{"formula": "amorphous In-Ga-Zn-O (In:Ga:Zn = 1:4:1)", "case": "Ga atom (bonded to 4 O; 2.97 Å from the defect) at interstitial H (charge -1; as H on metal; nearest metals Ga at 1.6 Å, Zn at 2.4 Å, Ga at 2.8 Å, Zn at 2.9 Å and Ga at 3.0 Å)", "xc": "LAK on r2SCAN geometries", "remark": "such values missed their lab check; a learned potential made the glass; usually not the lowest form at this charge; the sign means little, as η is near 1", "quadrupole coupling C_Q of ⁷¹Ga [MHz]": 12.9}
{"formula": "one Si atom on free-standing graphene with a divacancy rebuilt as three pentagons and three heptagons", "xc": "rev-vdW-DF2 on r2SCAN+rVV10 geometries", "remark": "r2SCAN+rVV10 missed the one such barrier measured; bonds of the sheet break open; partly strain, at r2SCAN+rVV10's lattice constant", "barrier to pass through the sheet from where it lands [eV]": 3.15, "energy relative to the free atom (at the transition state for passing through) [eV]": 0.01, "energy relative to an adatom on the pristine sheet (at the transition state for passing through) [eV]": 0.69}
{"formula": "BN", "sg": "#216", "case": "oxygen substituting for nitrogen complexed with sulfur substituting for nitrogen, charge +1, spin 1/2, about Cs symmetry, nucleus: N with 4 B at 1.53 to 1.58 Å, 4.0 Å from the atom with the most spin", "xc": "PBEsol on HSE06 geometries", "remark": "this charge is never the stable one", "isotropic ¹⁴N hyperfine coupling a [MHz]": 13.3, "axial ¹⁴N hyperfine coupling b (A∥ = a + 2b) [MHz]": 0.47, "net spin on the atom (in its Voronoi cell) [electrons]": 0.012}
{"formula": "reactant complex of the gas-phase abstraction Ir(acac)(CO)2 + F → Ir(CH3C(O)CHC(CH2)O)(CO)2 + HF", "case": "doublet; acac: acetylacetonate", "xc": "ωB97M-V//ωB97X-D3(BJ)", "remark": "not checked against measurements", "enthalpy at 298 K relative to the separated reactants [kJ/mol]": -209.8}